| Compound | Space group | System | Method | Remark | Result |
|---|---|---|---|---|---|
| Nb2BAs | P63/mmc | - | HSE06 | without LO-TO splitting | highest-frequency Γ mode without LO–TO splitting 628 cm^-1 |
| AgCuPS$_4$ | I$\bar{4}$, tetragonal | -4.5% biaxial strain in the (001) plane | PBEsol | - | wavenumber of the lowest-lying optical phonon at the Brillouin zone centre (negative if imaginary) 62.58 cm^-1 |
| PdY | Cmcm, orthorhombic | on the lattice of YNi | PBEsol | - | wavenumber of the lowest-lying optical phonon at the Brillouin zone centre (negative if imaginary) 97.42 cm^-1 |
| Hg$_3$MgSeTe$_3$ | R3m, rhombohedral | -0.8% biaxial strain in the (0001) plane | PET-OMat-S (machine-learned potential) | - | volume per atom 34.4 Å³/atom |
| Sb$_2$Se$_2$Te | R$\bar{3}$m, rhombohedral | - | M06 | - | calculated direct band gap 1.713 eV |
| HfNSc$_2$ | Immm, orthorhombic | -1.2% biaxial strain in the (001) plane | r2SCAN | - | volume per atom 17.8 Å³/atom |
| BaS$_4$Sn$_2$Sr | P2/m, monoclinic | - | HSE06 | - | calculated direct band gap 1.821 eV |
| Ge3SnS2Se2 | Cmmm | - | r2SCAN | without LO-TO splitting | highest-frequency Γ mode without LO–TO splitting 223 cm^-1 |